Calculated properties

1. Tl₂UO₂S₂ (C2/m): r2SCAN+rVV10 field gradient Vzz (Tl) -12.3 ×10²¹ V/m², field gradient's asymmetry (Tl) 0.20, field gradient Vzz (U) 47.9 ×10²¹ V/m², field gradient's asymmetry (U) 0.65, field gradient Vzz (O) 0.69 ×10²¹ V/m², field gradient's asymmetry (O) 0.44
2. Sc₁₀Ge₆C (P3̄1m): r2SCAN meta-GGA field gradient Vzz (Ge) 8.90 ×10²¹ V/m², field gradient's asymmetry (Ge) 0.13, quadrupole coupling size (Ge) 42.2 MHz, highest NQR line (Ge) 7.02 MHz, field gradient Vzz (C) 0.11 ×10²¹ V/m², field gradient's asymmetry (C) 0.00